Calculated properties

1. PbCPH6Cl3 (Pm): r2SCAN+rVV10 distance to the next valence band 1.47 eV
2. CeAgO5As (C2/c): r²SCAN distance to the next valence band 0.00 eV
3. BaH2 (P63/mmc): r²SCAN distance to the next valence band 0.27 eV
4. C12H11Br2NO2 (P-1): r2SCAN+rVV10 distance to the next valence band 0.24 eV